First-principles data

According to r2SCAN-D4//ωB97X-D3(BJ), the gas-phase dissociation CHF2OCH3 → CHF2O + CH3 (parent molecule: difluoromethyl methyl ether) (remark: not checked against measurements) has a bond strength (BDE, 0 K) of 3.54 eV.

At the CCSD(T)//ωB97X-D3(BJ) level, the reaction CF2Br2(g) → CF2Br(g) + Br(g) (remark: not checked against measurements) shows a bond strength (BDE, 0 K) of 2.72 eV.

At the PBE0-D3(BJ)//ωB97X-D3(BJ) level, the gas-phase dissociation n-C3F7OCF=CF2 → CF3CF2CFOCFCF2 + F (parent molecule: perfluoro(propyl vinyl ether)) (remark: not checked against measurements) shows a bond strength (BDE, 0 K) of 4.97 eV.

According to r2SCAN-D4//ωB97X-D3(BJ), the gas-phase dissociation PMe2(OSiMe3) → PMe(OSiMe3) + CH3 (remark: not checked against measurements) has a bond strength (BDE, 0 K) of 2.78 eV.